DFT results

1. neodymium oxide (01-11)/scandium tantalate (010) heterointerface: r²SCAN+rVV10 with HSE06 band edges (remark: 4f levels left out) valence band lineup (Nd2O3 measured from ScTaO4) 1.28 eV, conduction band lineup (Nd2O3 measured from ScTaO4) 0.758 eV
2. Fm-3m NaCl(110) on Pnna SnWO4(010): r²SCAN+rVV10 with HSE06 band edges valence band lineup (NaCl measured from SnWO4) -2.33 eV, conduction band lineup (NaCl measured from SnWO4) 2.57 eV
3. sodium fluoride (100)/HgCdTe2(001) [zincblende (100)] heterointerface: r²SCAN+rVV10 with HSE06 band edges valence band lineup (NaF measured from HgCdTe2) -3.81 eV, conduction band lineup (NaF measured from HgCdTe2) 4.59 eV
4. Cmcm BaZnOS(010) on Cmcm AgCuS(010): r²SCAN+rVV10 with HSE06 band edges valence band lineup (BaZnOS measured from AgCuS) -1.21 eV, conduction band lineup (BaZnOS measured from AgCuS) 1.04 eV
5. Fm-3m SrS(100) on F-43m GaSb(100): r²SCAN+rVV10 with HSE06 band edges valence band lineup (SrS measured from GaSb) -2.58 eV, conduction band lineup (SrS measured from GaSb) 0.221 eV
6. F-43m CdS(100) on F-43m InP(100), fit 2: r²SCAN+rVV10 with HSE06 band edges valence band lineup (CdS measured from InP) -0.592 eV, conduction band lineup (CdS measured from InP) 0.136 eV [experiment: the interface of InP with CdS: valence band offset = 0.77 eV (InP's edge is the higher, (110) face, crystalline CdS on InP(110), photoemission), conduction band offset = 0.3 eV (CdS's edge is the higher, (110) face, crystalline CdS on InP(110), photoemission)]
7. Fm-3m LiBr(110) on Fd-3m La2Zr2O7(110): r²SCAN+rVV10 with HSE06 band edges valence band lineup (LiBr measured from La2Zr2O7) -0.0125 eV, conduction band lineup (LiBr measured from La2Zr2O7) 0.574 eV
8. Ia-3 Lu2O3(100) on P41212 SiO2(001): r²SCAN+rVV10 with HSE06 band edges valence band lineup (Lu2O3 measured from SiO2) 1.25 eV, conduction band lineup (Lu2O3 measured from SiO2) -0.594 eV